DFT results

## ordered Ge0.75Si0.25 (P21/m), +2% (001) biaxial strain, out-of-plane dimension fixed
r2SCAN results
mean distance to the closest neighbouring atom: 2.439 Å
shortest bond length from Si to its first coordination sphere: 2.418 Å
longest Si bond length in the first coordination shell: 2.465 Å

## Pb5CdSeTe5 (P3m1), -2.4% (0001) biaxial strain, out-of-plane dimension fixed
HSE06 results
remark: doubtful: two programs disagree under PBEsol
energy difference ΔE with respect to the unstrained lattice: 12.34 meV/atom

## YbFCl (P4/nmm)
HSE06 results
median optical excitation energy: 12.40 eV

## silver(I) dicyanamide (Pnma)
r2SCAN results
computed E_g^dir: 3.984 eV

## LiVSe2 (R3m)
PBEsol results
incompressibility: 70 GPa

## Zr2NbRh2 (Immm)
PBEsol results
elastic Debye temperature θ_D: 272.8 K

## Ti2MnPt2CuAl2 (P-4m2)
r2SCAN results
incompressibility: 193 GPa

## Sc2IrCoGa4 (Amm2), (001)-plane biaxial strain: +2%
PBEsol results
remark: doubtful: the average over energy may be far from the value at the Fermi level itself, and can even change the other way
electronic density of states near the Fermi level (within about 0.2 eV): 0.655 states/eV per atom

## AlBN2 (Pmma)
MACE-MPA-0 (machine-learned potential) results
remark: doubtful: it includes the strain energy of another functional's geometry
E_f: -0.87 eV atom⁻¹

## GaAl2Sb3 (P3m1)
PBEsol results
elastic Debye temperature θ_D: 270.5 K

## ordered W0.5Mo0.5O3, two-dimensional (2D) nanosheet, +0.8% equibiaxial in-plane strain
LDA results
hole effective mass (harmonic mean over directions): 1.210 m₀

## In6PSb5 (Pmm2)
PET-OMAD-S (machine-learned potential) results
incompressibility: 44 GPa